Calculations on one Au atom on free-standing monolayer 1H-MoSe2 with two Se vacancies, one in each face and as close as they can be with HSE06+rVV10 on r2SCAN+rVV10 geometries (remark: the same calculation in r2SCAN+rVV10 missed its lab check) yield an E_ads at the most favorable site, referenced to the isolated atom, positive for binding of 3.18 eV, a saddle-point energy for passing through, measured from the free-atom limit of -0.97 eV, an energy at the most stable site relative to an adatom on the pristine sheet of -2.30 eV and an energy at the through-sheet saddle point with respect to an adatom on the defect-free sheet of -0.08 eV.

Calculations on one Co atom on free-standing pristine monolayer 1H-MoTe2 with r2SCAN+rVV10 (remark: this method missed its lab check) yield an E_ads at the most favorable site, referenced to the isolated atom, positive for binding of 3.44 eV, a saddle-point energy for passing through, measured from the free-atom limit of -1.11 eV, a lowest-energy-site energy with respect to bulk cobalt of 1.45 eV and an energy relative to bulk Co at the transition state for passing through of 3.78 eV.